compound	space group	theory	result
Ba3IrNiO9Ru	P-3m1, #164	r2SCAN+U	states at the Fermi level per eV per atom of its element (Ba 5d) 0.063; states at the Fermi level per eV per atom of its element (Ni 3d) 0.095; states at the Fermi level per eV per atom of its element (Ru 4d) 0.13; states at the Fermi level per eV per atom of its element (Ir 5d) 2.29; states at the Fermi level per eV per atom of its element (O 2p) 0.23
FeSc6Sn2	P-62m, #189	DFT (r2SCAN)	elastic constant (C11) 133 GPa; elastic constant (C12) 36.1 GPa; elastic constant (C13) 56.8 GPa; elastic constant (C33) 90.8 GPa; elastic constant (C44) 58.4 GPa
Ga2O14P4Sr	P-1, #2	DFT (r2SCAN)	energy above hull 0.0 meV/atom; cohesive energy 5.40 eV/atom; density 3.85 g/cm³
AuGaLa4N	Cmcm, #63	DFT (r2SCAN)	wavelength (dip in reflectance) 520 nm; reflectance (dip in reflectance) 47 %